Calculated properties

At the HISS level, a (10-10)-oriented Sc<sub>3</sub>RhIn<sub>3</sub>Sn<sub>2</sub> surface [P-62m] (12.7 Å thick) shows a theoretical VBM–CBM gap of 0.0 eV.
According to r2SCAN, Mg<sub>5</sub>Rh<sub>6</sub>Cu [Immm] has a theoretical VBM–CBM gap of 0.0 eV.
According to HSE03, a (100)-oriented TaGa<sub>2</sub>Al surface [I4/mmm] (11.4 Å thick) has a theoretical VBM–CBM gap of 0.0 eV.
According to LDA, Ba<sub>2</sub>VO<sub>4</sub> [I4/mmm] has a theoretical VBM–CBM gap of 0.0 eV.